Simulation summary

Q: What does r²SCAN give for P trapped at a vacancy of Al in Mo3Al (Pm-3n) (P next to 12 Mo) (remark: rough, from a coarse k-mesh)?
A: The relaxation volume is -3.4 Å³.

Task: estimate the HSE06 result for a Mg–P defect pair (MgGa–PN) in gallium(III) nitride (ground-state configuration in each charge state) (remark: not checked against measurements).
Answer: relaxation volume of the defect with charge 0 16.3 Å³, slope of the defect formation energy versus biaxial strain in the (001) plane (tensile positive) for charge state 0 -424 meV/% and strain derivative of the defect formation energy under uniaxial tension along [100], charge state 0 -144 meV/%

Q: What does PBEsol give for a Ti–vacancy defect pair (TiZn–VZn) in zincblende zinc sulphide (F4̄3m, #216) (most stable configuration on the diffusion path) (remark: a rival form or path lies close; not checked against measurements)?
A: The relaxation volume of the defect with charge 0 is -3.8 Å³.

Task: estimate the r²SCAN result for a N–N defect pair (NO–NO) in α-quartz silicon dioxide (ground-state configuration in each charge state) (remark: depends on the cell's size; not checked against measurements).
Answer: relaxation volume at charge +1, Fermi level at the top of the valence band -25.4 Å³ and relaxation volume of the defect with charge +1, electron chemical potential at the CBM -10.5 Å³

Q: What does r²SCAN give for a N–S defect pair (NSi–SSi) in silicon (ground-state configuration in each charge state)?
A: The relaxation volume of the defect with charge 0 is -22.2 Å³, the slope of the defect formation energy versus biaxial strain in the (001) plane (tensile positive) for charge state 0 is 170 meV/%, the strain derivative of the defect formation energy for uniaxial stress along [110] (tensile strain positive), charge state 0, minimum over defect orientations is 9 meV/% and the rate of change of the formation energy with uniaxial-stress tensile strain along [110], q = 0, highest value over orientations is 150 meV/%.

Q: What does r²SCAN give for the Al interstitial (Alᵢ) in fluorite calcium fluoride (most stable configuration on the diffusion path) (remark: a rival form or path lies close; not checked against measurements)?
A: The relaxation volume at charge +1, Fermi level at the top of the valence band is 23.4 Å³ and the relaxation volume of the defect with charge +1, electron chemical potential at the CBM is 34.1 Å³.

Q: What does DD-r2SCAN give for Ge-site Sc (ScGe) in argutite (germania) (ground-state configuration in each charge state) (remark: not checked against measurements)?
A: The relaxation volume at charge -1, Fermi level at the top of the valence band is 9.1 Å³, the relaxation volume of the defect with charge -1, electron chemical potential at the CBM is 0.7 Å³, the change in formation energy per unit tensile biaxial strain in the (001) plane for charge state -1 with the Fermi level at the valence band maximum is -170 meV/% and the first derivative of the defect formation energy with respect to tensile strain, [100] uniaxial stress, q = -1, Fermi level pinned at the top of the valence band is -45 meV/%.

Q: What does DD-r2SCAN give for a C–La defect pair (CO–LaHf) in polar orthorhombic hafnia (Pca2₁, #29) (ground-state configuration in each charge state) (remark: not checked against measurements)?
A: The relaxation volume of the defect with charge 0 is 17.1 Å³.

Task: estimate the HSE06 result for the Au interstitial (Auᵢ) in bixbyite scandia (most stable configuration on the diffusion path) (remark: a rival form or path lies close; not checked against measurements).
Answer: relaxation volume at charge +1, Fermi level at the top of the valence band 14.8 Å³ and relaxation volume of the defect with charge +1, electron chemical potential at the CBM 16.1 Å³

Q: What does r²SCAN give for Hf on Al's site next to Y on Al's site in wurtzite AlN (P63mc) (in its lowest form at each charge) (remark: not checked against measurements)?
A: The relaxation volume at charge -1, Fermi level at the top of the valence band is 22.8 Å³, the relaxation volume of the defect with charge -1, electron chemical potential at the CBM is 16.1 Å³, the change in formation energy per unit tensile biaxial strain in the (001) plane for charge state -1 with the Fermi level at the valence band maximum is -676 meV/%, the dE_f/dε for uniaxial stress ∥ [100] (ε > 0 in tension, q = -1, EF = E_VBM, min. over orientations) is -246 meV/% and the upper limit over orientations of the formation energy vs. tensile strain slope, uniaxial stress along [100], charge -1, Fermi energy at the valence band edge is -239 meV/%.

Q: What does HSE06 give for a Ge–Ge defect pair (GeZr–GeZr) in monoclinic zirconium dioxide (ground-state configuration in each charge state) (remark: not checked against measurements)?
A: The relaxation volume at charge +1, Fermi level at the top of the valence band is -5.2 Å³ and the relaxation volume of the defect with charge +1, electron chemical potential at the CBM is -5.8 Å³.

Task: estimate the DD-r2SCAN result for a Ge–vacancy defect pair (GeSi–VC) in 4H-silicon carbide (ground-state configuration in each charge state) (remark: not checked against measurements).
Answer: relaxation volume at charge +1, Fermi level at the top of the valence band 1.1 Å³, relaxation volume of the defect with charge +1, electron chemical potential at the CBM 1.6 Å³, change in formation energy per unit tensile biaxial strain in the (001) plane for charge state +1 with the Fermi level at the valence band maximum -44 meV/%, dE_f/dε for uniaxial stress ∥ [100] (ε > 0 in tension, q = +1, EF = E_VBM, min. over orientations) -37 meV/% and upper limit over orientations of the formation energy vs. tensile strain slope, uniaxial stress along [100], charge +1, Fermi energy at the valence band edge 21 meV/%

Q: What does r²SCAN give for Cl migration by the interstitial mechanism in Ti2AlC (P63/mmc) (at the highest saddle for diffusion in three dimensions, Cl next to 3 Ti and 3 Al, host C displaced off the lattice sites) (remark: rough, from a coarse k-mesh)?
A: The relaxation volume is 15.3 Å³.

Task: estimate the DD-r2SCAN result for Fe on Ga's site next to S on O's site in β-Ga2O3 (C2/m) (in its lowest form at each charge) (remark: not checked against measurements).
Answer: relaxation volume at charge -1, Fermi level at the top of the valence band 15.4 Å³ and relaxation volume of the defect with charge -1, electron chemical potential at the CBM 8.3 Å³

Task: estimate the r²SCAN result for Br migration by the interstitial mechanism in VSi2 (P6222) (at rest Br takes a site of Si and pushes that atom out, at the highest saddle for diffusion in three dimensions, Br next to 2 V and 6 Si, host Si displaced off the lattice sites) (remark: rough, from a coarse k-mesh).
Answer: relaxation volume 33.9 Å³

Q: What does r²SCAN give for Ar trapped at a vacancy of N in molybdenum mononitride (Pnma, #62) (Ar coordinated by 6 Mo and 8 N) (remark: rough, from a coarse k-mesh)?
A: The relaxation volume is 12.3 Å³.

Q: What does HSE06 give for the Fe interstitial (Feᵢ) in magnesia (most stable configuration on the diffusion path) (remark: a rival form or path lies close; not checked against measurements)?
A: The relaxation volume at charge +2, Fermi level at the top of the valence band is 25.3 Å³ and the relaxation volume of the defect with charge +2, electron chemical potential at the CBM is 45.9 Å³.

Q: What does HSE06 give for a Cd–O defect pair (CdGa–OP) in gallium(III) phosphide (ground-state configuration in each charge state) (remark: not checked against measurements)?
A: The relaxation volume of the defect with charge 0 is -8.0 Å³, the slope of the defect formation energy versus biaxial strain in the (001) plane (tensile positive) for charge state 0 is 50 meV/%, the strain derivative of the defect formation energy for uniaxial stress along [110] (tensile strain positive), charge state 0, minimum over defect orientations is 14 meV/% and the rate of change of the formation energy with uniaxial-stress tensile strain along [110], q = 0, highest value over orientations is 35 meV/%.

Task: estimate the HSE06 result for In on Be's site next to a vacancy of Be in wurtzite BeO (P63mc) (in the lowest form on its migration path) (remark: a rival form or path lies close; not checked against measurements).
Answer: relaxation volume at charge -1, Fermi level at the top of the valence band 15.8 Å³ and relaxation volume of the defect with charge -1, electron chemical potential at the CBM 7.8 Å³

Task: estimate the RPBE result for Ti-site S (STi) in titanium mononitride (remark: not checked against measurements).
Answer: relaxation volume 4.2 Å³, dE_f/dε for biaxial strain in the (001) plane, tension positive -106 meV/% and strain derivative of the defect formation energy under uniaxial tension along [100] -43 meV/%

Task: estimate the HSEsol result for a Hf–Sr defect pair (HfAl–SrLa) in rhombohedral LAO (ground-state configuration in each charge state) (remark: rough, as the host's stress is far from linear; not checked against measurements).
Answer: relaxation volume of the defect with charge 0 15.5 Å³, slope of the defect formation energy versus biaxial strain in the (001) plane (tensile positive) for charge state 0 -321 meV/%, strain derivative of the defect formation energy for uniaxial stress along [100] (tensile strain positive), charge state 0, minimum over defect orientations -68 meV/% and rate of change of the formation energy with uniaxial-stress tensile strain along [100], q = 0, highest value over orientations -49 meV/%

Task: estimate the r²SCAN result for a Na–Zn defect pair (NaCu–ZnCu) in copper(I) oxide (Pn3̄m, #224) (ground-state configuration in each charge state) (remark: not checked against measurements).
Answer: relaxation volume at charge -1, Fermi level at the top of the valence band 2.9 Å³, relaxation volume of the defect with charge -1, electron chemical potential at the CBM 0.0 Å³, lowest (most negative or least positive) strain derivative of the formation energy among defect orientations, (001) biaxial tension, charge state -1, Fermi level at the valence band maximum -11 meV/%, largest (most positive) strain derivative of the formation energy among defect orientations, (001) biaxial tension, charge state -1, Fermi level at the valence band maximum -2 meV/%, dE_f/dε for uniaxial stress ∥ [110] (ε > 0 in tension, q = -1, EF = E_VBM, min. over orientations) -10 meV/% and upper limit over orientations of the formation energy vs. tensile strain slope, uniaxial stress along [110], charge -1, Fermi energy at the valence band edge 5 meV/%

Task: estimate the HSE06 result for a N–Si defect pair (NO–SiIn) in bixbyite indium(III) oxide (Ia3̄, #206) (ground-state configuration in each charge state) (remark: an unsure charge correction; not checked against measurements).
Answer: relaxation volume at charge +4, Fermi level at the top of the valence band 10.3 Å³ and relaxation volume of the defect with charge +4, electron chemical potential at the CBM 34.1 Å³

Task: estimate the r²SCAN result for a Be–P defect pair (BeIn–PIn) in indium(III) phosphide (ground-state configuration in each charge state).
Answer: relaxation volume at charge -1, Fermi level at the top of the valence band -33.1 Å³, relaxation volume of the defect with charge -1, electron chemical potential at the CBM -46.7 Å³, lowest (most negative or least positive) strain derivative of the formation energy among defect orientations, (001) biaxial tension, charge state -1, Fermi level at the valence band maximum 92 meV/%, largest (most positive) strain derivative of the formation energy among defect orientations, (001) biaxial tension, charge state -1, Fermi level at the valence band maximum 146 meV/%, dE_f/dε for uniaxial stress ∥ [110] (ε > 0 in tension, q = -1, EF = E_VBM, min. over orientations) -22 meV/% and upper limit over orientations of the formation energy vs. tensile strain slope, uniaxial stress along [110], charge -1, Fermi energy at the valence band edge 116 meV/%